First-principles data

ordered Mg<sub>2.5</sub>Zn<sub>0.5</sub>Au [Pbam, No. 55]
functional: r²SCAN
CIELAB lightness L*: 92
CIELAB a*: 1
b* coordinate in CIELAB colour space: 1
CIE 1976 a,b chroma: 1

ScTaFe4 [F-43m]
functional: r²SCAN+SOC
orbital contribution to the Sc magnetic moment with spins oriented along the a axis: -0.009 μB
orbital contribution to the Ta magnetic moment with spins oriented along the a axis: -0.035 μB
orbital contribution to the Fe magnetic moment with spins oriented along the a axis: 0.047 μB

C<sub>4</sub>H<sub>4</sub>Br<sub>4</sub>O<sub>4</sub>Pb<sub>3</sub> [Pbcn, No. 60]
functional: r²SCAN+rVV10 shifted to the HSE06 gap
direct absorption onset at α = 1 μm⁻¹: 4.20 eV
calculated absorption onset relative to the band gap: 0.06 eV
direct absorption onset at α = 10 μm⁻¹: 4.39 eV
α<sub>dir</sub>(589 nm): 0.00 per μm
η<sub>max</sub> of an ideal 0.5 μm thick solar cell (direct transitions only): 0.0 %

TiFeGe [Pnma]
functional: r²SCAN
remark: metallic, and in good metals electrons carry most of the heat
Pugh's ratio B/G: 1.81
P-wave velocity V<sub>P</sub>: 6.01 km s⁻¹
v<sub>t</sub>: 3.39 km s⁻¹
average speed of sound: 3.77 km s⁻¹
Debye temperature: 463 K
minimum lattice thermal conductivity κ<sub>min</sub>: 1.2 W m-1 K-1

Sc4Pd3Pt2 [C2/m]
functional: r²SCAN
Sc 3d electron count per atom (filled states): 1.8
barycentre of the filled part of the Sc 3d band referenced to the Fermi energy: -2.71 eV
Pd 4d electron count per atom (filled states): 9.3
barycentre of the filled part of the Pd 4d band referenced to the Fermi energy: -3.33 eV
Pt 5d electron count per atom (filled states): 9.0
barycentre of the filled part of the Pt 5d band referenced to the Fermi energy: -3.83 eV

Na<sub>2</sub>PaNpTe<sub>4</sub> [P2/m, No. 10]
functional: HSE
calculated band gap E<sub>g</sub>: 0.00 eV

BaRh2In5 [Immm]
functional: r²SCAN
abs. cross section per particle volume (small sphere in water, 400–700 nm): 24 μm²/μm³
abs. cross section per particle volume (small sphere in water, 700–1350 nm): 5.7 μm²/μm³

TeSeF [P-1, No. 2]
functional: HSE
calculated band gap E<sub>g</sub>: 0.00 eV

ordered ZnSe<sub>0.2</sub>S<sub>0.8</sub> [I-4m2, No. 119]
functional: r²SCAN
mean Zn Bader volume: 13.4 Å³
mean Se Bader volume: 29.6 Å³
mean S Bader volume: 26.3 Å³

CaSb2S4 [C2]
functional: r²SCAN+rVV10
rate of change of the band gap with pressure: -73.2 meV/GPa
calculated volume deformation potential of the band gap a<sub>V</sub>: 2.09 eV
calculated derivative of the smallest direct gap with respect to ln V: 2.10 eV
bulk modulus (K): 28.6 GPa

LaMg<sub>9</sub>Ga<sub>3</sub> [C2/m, No. 12]
functional: r²SCAN
real permittivity ε′ at 633 nm: -22
dielectric loss factor ε″ at 633 nm wavelength: 25

SrZnF<sub>6</sub> [P-1, No. 2]
functional: r²SCAN shifted to the HSE06 gap
long-wavelength limit of the optical refractive index n<sub>∞</sub>: 1.82
electronic dielectric constant: 3.31
589 nm refractive index: 2.12
optical anisotropy Δn in the long-wavelength limit: 0.724
birefringence at 589 nm: 1.155
direct absorption onset at α = 1 μm⁻¹: 2.34 eV

C<sub>15</sub>H<sub>18</sub>N<sub>2</sub>O [P-1, No. 2]
functional: r²SCAN+rVV10
N 2p electron count per atom (filled states): 3.7
centroid of the occupied N 2p PDOS (E<sub>VBM</sub> = 0): -5.09 eV

CaNiIn<sub>4</sub> [Pmma, No. 51]
functional: r²SCAN
width of the energy range where the principal components of Re ε differ in sign: 0.00 eV
avg. Im ε<sub>inter</sub> for λ from 800 to 2500 nm: 42

RbSrSbCl6 [P312]
functional: r²SCAN+rVV10
calculated E<sub>g</sub>^dir (with SOC): 3.51 eV

WRh2Pt4 [C2/m]
functional: r²SCAN
unscreened plasma energy of the conduction electrons: 4.23 eV
minimum unscreened ħω_p over polarizations: 3.84 eV
quasi-static Q<sub>LSPR</sub> (−ε<sub>1</sub>/ε<sub>2</sub>) at 633 nm: 0.24
solar absorptivity of the opaque material: 28 %
visible transmittance T<sub>vis</sub> at a film thickness of 10 nm: 9 %
width of the energy range where the principal components of Re ε differ in sign: 0.00 eV